Computed values

rev-vdW-DF2//r2SCAN+rVV10 gives the reaction O-H* + SiH3Me → O-SiH2Me* + H2 (first ligand exchange) on hydroxylated m-HfO2(-111) with 2.3 terminal and 2.3 bridging OH per nm² (1.31 nm² surface cell) (remark: r2SCAN+rVV10 missed its lab check on barriers) an Ea (from the adsorbed state) of 0.75 eV, an energy of the activated complex with the isolated reactants taken as zero of 0.23 eV, an E(TS) − E(adsorbed products) of 1.37 eV and an overall Ea (max. rise from any state to a later state, incl. desorption) of 0.75 eV.

DFT (r2SCAN) gives iron incorporated on the aluminum sublattice (Fe(Al)) in Al7BN8 in Cm (ordered-alloy cell, site 4b, N coordination number 4, mean interatomic distance to these N atoms 1.90 Å) (remark: this charge state isn't settled) a Q_Bader(Fe), q = +2 of 1.55 e.

r2SCAN on HSE06 geometries predicts that the cadmium–cadmium complex (Cd(Ga)–Cd(Ga)) in zincblende gallium monophosphide (charge -1, spin 1/2, about C2v symmetry, nucleus: Cd with 4 P at 2.48 to 2.52 Å, part of the defect, 2.52 Å from the atom with the most spin, mean of 2 alike) has a spin density integrated over the atom's Voronoi cell of 0.035 electrons.

DFT (r2SCAN) gives an O atom (bonded to 2 In and 1 Zn; to 3 In and 1 Zn without the defect; 2.91 Å from the defect) at an O vacancy holding two H (charge 0; as two H on metals; the missing O was bonded to 3 In; nearest metals In at 1.9 Å, In at 2.3 Å, In at 2.4 Å, Zn at 3.2 Å and Zn at 3.3 Å) in amorphous In-Zn mixed oxide with a molar In-to-Zn ratio of 1:1 (remark: such values missed their lab check; a learned potential made the glass; includes a lasting rearrangement of the glass) a ¹⁷O QCC (C_Q) of 1.43 MHz and an asymmetry parameter of the nuclear quadrupole interaction of 0.32.

DFT (r2SCAN) gives the hydrogen–palladium complex (H(i)–Pd(Si)) in diamond cubic elemental silicon (most stable configuration of each charge state) a relaxation volume in charge state 0 of 1.2 Å3, a lower bound over defect orientations of the formation energy change per unit tensile biaxial strain in the (001) plane, defect charge 0 of -88 meV/%, a largest (most positive or least negative) strain derivative of the formation energy among defect orientations, (001) biaxial tension, q = 0 of 50 meV/%, a rate of change of the formation energy with uniaxial-stress tensile strain along [110], q = 0, lowest value over orientations of -94 meV/% and a strain derivative of the defect formation energy for uniaxial stress along [110] (tensile strain positive), charge state 0, maximum over defect orientations of 67 meV/%.

hybrid DFT (HSE06) predicts that interstitial Ta in zinc-blende GaAs in F-43m (charge +2, spin 3/2, about Td symmetry, nucleus: As with 4 Ga at 2.37 to 2.47 Å, 5.05 Å from the atom with the most spin, mean of 4 alike) (remark: the isotropic part lacks core polarization; in a test radical the isotropic part was over 25% off the all-electron value) has an A_iso(⁷⁵As) of 11.6 MHz and a ⁷⁵As anisotropic HFCC (A∥ − A_iso)/2 of 0.22 MHz.

LAK on r2SCAN geometries gives an O atom (bonded to 1 In, 2 Ga and 1 Zn; to 2 Ga and 1 Zn without the defect; 3.10 Å from the defect) at an O vacancy with one H 2.3 Å away (charge -1; as H on metal; the missing O was bonded to 1 In and 2 Ga; the metals nearest to the vacant site are Ga at 1.5 Å, Zn at 1.6 Å, Zn at 2.3 Å, Ga at 2.5 Å and Ga at 3.0 Å) in a-InGaZnO4 (remark: such values missed their lab check; a learned potential made the glass; metals trap two of the electrons, and in HSE06 such forms are almost never as stable as charge +1) a ¹⁷O QCC (C_Q) of 3.18 MHz.

PBEsol on HSE06 geometries predicts that the oxygen–carbon complex (O(C)–C(Si)) in 4H-carborundum in P63mc (4H polytype, charge +1, spin 1/2, on the hexagonal site of C and the quasi-cubic site of Si, about Cs symmetry, nucleus: C with 4 Si at 1.88 to 1.90 Å, 4.42 Å from the atom with the most spin) has a ¹³C isotropic hyperfine parameter a_iso of 19.1 MHz, a b(¹³C) (where A∥ = a + 2b) of 1.76 MHz and a spin density integrated over the atom's Voronoi cell of 0.018 electrons.

r2SCAN+rVV10 gives ZrCp(NMe2)3 adsorbed on bare hexagonal La2O3(0001) (coverage 0.83 × 10¹⁴ cm⁻², molecular state) a q_ads (Bader, net) of -0.10 e and an adsorbate-induced shift of the vacuum level of -0.13 eV.

DFT (r2SCAN) gives an O atom (bonded to 3 Ga and 1 Zn; 2.51 Å from the defect) at interstitial H (charge -1; as H on metal; nearest metals Ga at 1.6 Å, Zn at 2.2 Å, Zn at 2.8 Å, Ga at 2.9 Å and Ga at 3.0 Å) in amorphous Ga-Zn mixed oxide with a molar Ga-to-Zn ratio of 5:1 (remark: not checked against measurements; a learned potential made the glass; usually not the lowest form at this charge; without the cell's charged background, about 0.2 eV higher per unit of positive charge; with the core hole its sign may differ) an initial-state O 1s core-level binding energy shift relative to the O average in the defect-free film of -0.14 eV and an initial-state contribution to the O 1s binding energy shift, referenced to the same atom with no defect present of 0.04 eV.

DD-r2SCAN gives the hydrogen–phosphorus complex (H(i)–P(Si)) in alpha-quartz silicon(IV) oxide in P3221 (μ_tot(q = 0) = 0 μB, μ_tot(q = -1) = 1 μB) (remark: one charge is never the lowest (negative U); such values missed their lab check) a vertical photoionization energy for electron emission from charge state -1 of 3.91 eV and a vertical optical emission energy, defect to valence band, charge -1 before capture of 6.67 eV.

r2SCAN-D4/SMD//B3LYP-D4 gives the OH⁻-induced splitting of the Si–N bond of the water-solvated silicon nitride cluster Si(NH2)3-NH2 (2 added explicit waters, c(etchant) = 1 mol/L, along the associative path) (remark: this method missed its lab check; ωB97M-V's Si-N barriers are far below those from measured etch rates) an effective activation Gibbs energy at 25 °C (maximum rise above the lowest preceding minimum, reactants included) of 68.4 kJ mol⁻¹ and a log10 of the pseudo-first-order Eyring rate constant per bond in s⁻¹ at 25 °C and 1 mol/L etchant of 0.8.

rev-vdW-DF2//r2SCAN+rVV10 predicts that the reaction O-H* + Ti(OiPr)4 → O-Ti(OiPr)3* + iPrOH (first ligand exchange) on hydroxylated m-ZrO2(-111) with 4.5 bridging OH per nm² (1.33 nm² surface cell) (remark: r2SCAN+rVV10 missed its lab check on barriers) has an Ea (from the adsorbed state) of 0.77 eV, an energy of the activated complex with the isolated reactants taken as zero of -2.12 eV, an E(TS) − E(adsorbed products) of 0.06 eV and an overall Ea (max. rise from any state to a later state, incl. desorption) of 0.77 eV.

rev-vdW-DF2 gives the elementary step Al(N(CH3)2)3(ads) → Al(N(CH3)2)2(ads) + N(CH3)2(ads) on Cl-precovered Al3Sc(111) (mixed Al–Sc termination, 6.9 Cl nm⁻²) (2.03 nm² surface supercell) a r(Al···N) of the scissile bond in the transition structure of 2.69 Å, a rigid-slab imaginary frequency at the first-order saddle point, given as a positive number of 167 1/cm, a Q_ads^TS (Bader, net) of -0.87 e and a ZPE correction to the forward barrier of -0.02 eV.

DFT (r2SCAN) gives titanium incorporated on the zinc sublattice (Ti(Zn)) in zincblende zinc monoselenide in F-43m (charge +2, atom: Se with 1 Ti at 2.42 Å and 3 Zn at 2.57 to 2.58 Å, 2.4 Å from the defect) a QTAIM atomic charge of Se in the ground state of -0.86 e and a Bader charge difference Δq of Se (defective minus pristine crystal) of -0.06 e.

DFT (r2SCAN) predicts that a Zn atom (bonded to 3 O and 1 H; to 4 O without the defect; 1.92 Å from the defect) at an O vacancy holding one H (charge -1; as H on metal; the missing O was bonded to 1 In, 2 Ga and 1 Zn; nearest metals Zn at 2.1 Å, In at 2.2 Å, Ga at 2.2 Å, Ga at 2.8 Å and Zn at 3.1 Å) in amorphous In-Ga-Zn oxide (In:Ga:Zn = 1:4:1) (remark: not checked against measurements; a learned potential made the glass; it may ionize in a larger cell; metals trap two of the electrons, and in HSE06 such forms are almost never as stable as charge +1; without the cell's charged background, about 0.2 eV higher per unit of positive charge; with the core hole its sign may differ) has an initial-state Zn 1s core-level binding energy shift relative to the Zn average in the defect-free film of 0.17 eV and an initial-state contribution to the Zn 1s binding energy shift, referenced to the same atom with no defect present of 0.56 eV.

rev-vdW-DF2 predicts that the reaction CoH(PF3)4* → Co(PF3)4* + H* on Co/Si-terminated CoSi(100) precovered with 2.6 N(CH3)2 per nm² (1.56 nm² cell) has a r(Co···H) of the scissile bond in the transition structure of 1.82 Å, a rigid-slab imaginary frequency at the first-order saddle point, given as a positive number of 541 1/cm, a Q_ads^TS (Bader, net) of -0.52 e and a ZPE correction to the forward barrier of -0.15 eV.

a mean-field microkinetic model on r2SCAN+rVV10//rev-vdW-DF2 (worse than guessing on published processes) predicts that thermal ALD of Al3Ti on Al-terminated Al3Ti(110) from Ti(CH3)2Cp2, then Al(CH3)3, then H2 (doses: 10 Pa for 2 s then 100 Pa for 10 s then 100 Pa for 10 s, with 5 s purges) (remark: this model missed its lab check; the model has no sink for the precursor's carbon, so any that stays limits growth; saturation is unsure, as dense layers rebuild the surface; the cycles deposit an excess of the co-reactant's metal, with solid C favoured; the co-reactant alone keeps depositing its own metal; not yet steady) has a net Al deposition per ALD cycle at 400 °C of 35 atoms/nm² and a net Ti deposition per ALD cycle at 400 °C of 0.00 atoms/nm².

hybrid DFT (HSE06) predicts that the vacancy–nitrogen complex (V(B)–N(B)) in hexagonal boron nitride (at the measured lattice, charge +1, spin 1, about C2v symmetry, nucleus: B with 3 N at 1.43 to 1.47 Å, 2.51 Å from the atom with the most spin, mean of 2 alike) has a boron-11 quadrupole coupling constant (QCC) of 3.53 MHz, a nuclear quadrupole coupling asymmetry η of 0.21, a spin density integrated over the atom's Voronoi cell of 0.019 electrons and a p-orbital spin population in the atom's PAW sphere of 0.006 electrons.

rev-vdW-DF2 gives the reaction CH3OH* → CH3* + OH* on Rh(211) precovered with 1.7 hfac per nm² (1.78 nm² cell, hfac: hexafluoroacetylacetonate) (remark: the layer has a lower arrangement that the search missed; the search may have missed a lower arrangement of the layer) a r(C···O) of the scissile bond in the transition structure of 1.92 Å, a rigid-slab imaginary frequency at the first-order saddle point, given as a positive number of 562 1/cm, a Q_ads^TS (Bader, net) of -0.03 e and a ZPE correction to the forward barrier of -0.13 eV.

DFT (r2SCAN) gives Ge dangling bond with two Ge and one O back bonds near the Ge(001)/HfO2 interface (0.4 Å into the Ge from interface 2, the lower (001) face of Ge against HfO2, total charge 0, reaction: among the atoms of Ge-H + HF, a step that breaks Ge-H, O-Hf, Hf-O, O-H and Hf-F and forms Ge-F, Hf-O and H-H) (remark: one path at one site in one model; a more direct path may be much lower; an end point may not be fully relaxed; may include a change elsewhere in the stack; more than one step, with one saddle converged; not checked against measurements) a transition-state energy ETS referenced to the isolated neutral passivated dangling bond and HF(g) of 0.16 eV.

DFT (r2SCAN) predicts that the O interstitial near the SiO2/4H-SiC(1-100) interface (interface 2, 0.1 Å into a-SiO2, charge +2: bonded to 1 C + 2 Si, charge -2: bonded to 2 Si) (remark: one site in one model; its rebonding leaves an atom further out short of a bond; its depth differs with its charge; the same calculation in HSE06 missed its lab check) has an effective correlation energy U_eff at charge state 0 of 2.05 eV and an effective correlation energy U_eff at charge state -1 of -1.06 eV.

DFT (r2SCAN) gives hafnium metal in P63/mmc (shear plane (10-10), shear direction [-12-10], remaining stresses zero) a true shear stress at a shear strain of 12.2% of 5.02 GPa and a true shear stress at a shear strain of 14% of 4.44 GPa.

DFT-PBEsol gives the band of the skeletal bend at CH bonded to two C and two Ta (mixed with the symmetric Ta-C stretch of CH bonded to two C and two Ta; the lower in wavenumber of 2 such; 2 modes per cell) at the reacting site after the step RuCp2 → Ru(C5H5)* + C5H5* on bare tantalum (110) substrate (1.2 nm² supercell) (remark: such values missed their lab check in r2SCAN+rVV10; the product may have lower forms) an intensity-weighted mean harmonic frequency of 519 1/cm.

optB88-vdW//rev-vdW-DF2 predicts that SiHCl3(ads) → SiHCl2(ads) + Cl(ads) on Mo3Si(110) (Si termination, Si precoverage 8.9 nm⁻²) (1.35 nm² surface supercell) (remark: not checked against measurements) has a ΔEr (each adsorbed species calculated separately) of -0.78 eV.

ωB97M-V/SMD//B3LYP-D4 gives H2PO4⁻-induced Si–O scission of Si(NH2)2(OH)-OSiH3 (SiON cluster model) in water (3 added explicit waters, c(etchant) = 1 mol/L, along the associative path) (remark: this method missed its lab check) a ΔG of the reactant complex vs. separated reactants (25 °C) of 12.7 kJ mol⁻¹, a free energy of TS1 (Si–O formation with H transfer) relative to the isolated reactants at 25 °C of 35.0 kJ mol⁻¹, a Gibbs free energy of the intermediate (adduct) relative to the separated reactants at 25 °C of -25.3 kJ mol⁻¹, a G(TS2) − G(separated reactants) for Si–O bond breaking with H transfer at 25 °C of 34.4 kJ mol⁻¹ and a relative free energy of the product complex (PC) at 25 °C, with the sum of the isolated reactants set to zero of 17.6 kJ mol⁻¹.

DFT (r2SCAN) gives an O atom (bonded to 1 In and 3 Zn at 1.97 to 2.10 Å) in amorphous In-Zn mixed oxide with a molar In-to-Zn ratio of 1:2 (no defects, quench #5) (remark: such values missed their lab check; a learned potential made the glass) a ¹⁷O QCC (C_Q) of -1.61 MHz and an asymmetry parameter of the nuclear quadrupole interaction of 0.42.

ωB97M-V//ωB97X-D3(BJ) (ωB97X-V for some structures) predicts that the gas-phase oxidative addition Ru(cymene) + H2S → RuH(cymene)(SH) (cymene: p-cymene) (remark: this method missed its lab check on activation energies; spin-contaminated) has a ΔH‡(298 K) relative to separated reactants on the singlet surface of -52.1 kJ mol⁻¹.

HISS predicts that substitutional indium (In_Al) near the interface in an amorphous Al2O3-on-In3GaZn2O8 stack, both layers amorphous (5.3 Å deep in the a-Al2O3 layer measured from interface 1, bonded to 5 O) (remark: one site in one model; shallow levels aren't counted) has a q for E_VBM ≤ EF ≤ E_CBM in a-In3GaZn2O8 of 0.00 e.

harmonic transition-state theory on rev-vdW-DF2 predicts that cleavage of iodine from surface-bound AlHI2, with AlHI and I both staying adsorbed, on NiAl(100) terminated by aluminum (remark: this method missed its lab check on barriers; the saddle has no imaginary mode on a rigid slab; an earlier saddle may be higher) has a 200 °C forward rate constant, log10(k/s⁻¹) of 12.6, a 300 °C forward rate constant, log10(k/s⁻¹) of 12.6, a 400 °C forward rate constant, log10(k/s⁻¹) of 12.6, a log10 of the reverse rate constant in s⁻¹ at 300 °C, per site at unit coverages of 9.7 and a reactive sticking coefficient at 300 °C (log10) of 0.0.

ωB97M-V/SMD//B3LYP-D4 gives the aqueous cleavage of the Si-O bond of Si(OH)2-O in the ring Si(OH)2O(SiH2O) (a cluster model of strained SiO2) by HO2⁻ (keeping its O-O bond) (3 added explicit waters, c(etchant) = 1 mol/L, along the associative path) (remark: this method missed its lab check; another of the molecules may react from a side branch more easily) an effective activation Gibbs energy at 25 °C (maximum rise above the lowest preceding minimum, reactants included) of 35.4 kJ mol⁻¹ and a log10 of the pseudo-first-order Eyring rate constant per bond in s⁻¹ at 25 °C and 1 mol/L etchant of 6.6.

r2SCAN+rVV10 predicts that monoclinic (P21/c) Hf0.5Zr0.5O2 with Mg on 6.25% of the cation sites and Ta on 12.5% of the cation sites (stress-free, one quasi-random Hf13Zr13Ta4Mg2O64 cell) (remark: not checked against measurements) has a VRH bulk modulus of 178 GPa and a Hill average of the shear modulus, μH of 95 GPa.